Compound, Symmetry, Method, Surface energy per unit area [J/m²]
Al2Se4Te(1 2 1) surface, No. 87, r2SCAN+rVV10, 0.45